Simulation summary

compound & space group & case & theory & remark & conduction-band effective mass [m_e] & lab value \\
\hline
Li5BiO5 & C2/m & - & HSE06 & - & 0.55 & - \\
SiCl3 & R-3 & -2.4% biaxial strain in the (0001) plane, other dimensions held & r2SCAN+rVV10 & - & 1.57 & - \\
Ce2TiO6 & P-3m1 & - & r2SCAN+rVV10 & doubtful & 3.97 & - \\
CaInAlSe4 & I-4 & -2% biaxial strain in the (100) plane & r2SCAN & - & 0.32 & - \\
Rb$_2$FeBr$_5$ & I4mm, #107 & - & r2SCAN & not the ground state; doubtful & 3.84 & - \\
CaBiSe2Br & C2/m & +1.5% biaxial strain in the (001) plane & PBEsol & - & 0.26 & - \\
TiMo$_2$S$_8$ & P-3m1, #164 & keeping the ZrMo$_2$S$_8$ lattice & r2SCAN+D3(BJ) & doubtful: the result may have an error that comes from the set-up or the analysis & 1.43 & - \\
C$_7$H$_5$Br$_2$NO$_2$ & P-1, #2 & uniaxial [001] strain of +1.5% & r2SCAN+D3(BJ) & doubtful & 5.88 & - \\
8H-silicon carbide & - & - & WC & - & 0.37 & SiC (alpha, wurtzite, P63mc): electron mass = 0.6 m_e (300 K) \\
Ba$_2$CaSb$_2$ & P-3m1, #164 & - & HSE06 & - & 0.39 & - \\
sulfur dioxide (SO$_2$) & Aea2, #41 & P = 2 GPa & r2SCAN+D3(BJ) & - & 1.92 & - \\
MnSTe & F-43m, #216 & - & HSE06 & - & 0.41 & - \\
ZrNAt & Pmmn, #59 & - & r2SCAN+D3(BJ) & - & 0.42 & - \\
C14H8O2 & P21/c & at 1.5 GPa & HSE06+D3 & - & 2.34 & - \\
Ba$_4$Hf$_3$O$_{10}$ & I4/mmm, #139 & - & r2SCAN & - & 0.51 & - \\
InAl$_4$Sb$_2$As$_3$ & I-4m2, #119 & - & r2SCAN+SOC & - & 0.15 & - \\
Ba8Sn3GeP8 & P1 & -2.4% biaxial strain in the (001) plane, other dimensions held & PBEsol & - & 0.42 & - \\
Ba$_2$PbS$_3$ & P-3m1, #164 & - & HSE06 & - & 0.37 & - \\
C$_{14}$H$_4$Se$_{12}$ & P2$_1$, #4 & keeping the C$_{14}$H$_4$S$_{12}$ lattice & LDA & - & 3.51 & - \\
YbAsO4 & I41/amd & - & MS0 & - & 0.42 & - \\
trimethylamine borane (C$_3$H$_{12}$BN) & R3m, #160 & - & r2SCAN+D3(BJ) & doubtful & 0.81 & - \\
GaAl$_4$Sb$_2$As$_3$ & I-4m2, #119 & - & PBEsol & - & 0.12 & - \\
ordered AlSe$_{0.5}$S$_{0.5}$ & P2/m, #10 & - & HLE16 & doubtful & 0.86 & - \\
Zn$_6$S$_3$Se$_2$Te & R3m, #160 & - & PBEsol & doubtful: the gap is so narrow that the bands may be inverted & 0.11 & - \\
M-niobium pentoxide & I4/mmm, #139 & uniaxial [110] strain of +2% & PBEsol & - & 0.54 & unstrained Nb2O5 (phase not stated): electron mass = 3 m_e (density-of-states) \\
cubic perovskite cesium tantalate & - & - & r2SCAN+SOC & - & 0.42 & - \\
Zn$_4$GaAlO$_7$ & P6$_3$/mmc, #194 & - & LDA & - & 0.25 & - \\
Mg$_4$HgS$_2$Te$_3$ & Cm, #8 & - & PBEsol & - & 0.18 & - \\
Li$_2$InGaSe$_2$Te$_2$ & Aem2, #39 & - & PBEsol & - & 0.20 & - \\
C4H4O2 & P21 & at 2 GPa & HSE06+D3 & - & 1.54 & - \\
C$_{14}$H$_{14}$N$_4$O$_6$ & P-1, #2 & P = 0.5 GPa & MS0 & - & 4.35 & - \\
C$_4$H$_5$BrIN$_3$ & P-1, #2 & - & r2SCAN+D3(BJ) & doubtful & 4.84 & - \\